Simulation summary

| Compound | Space group | Method | First-neighbor distance r(As–O) [angstrom] | First-neighbor distance r(Cu–O) [angstrom] | First-neighbor distance r(Cd–O) [angstrom] |
|---|---|---|---|---|---|
| CuCd2(AsO4)2 | #2 | DFT (r2SCAN) | 1.67 | 1.92 | 2.25 |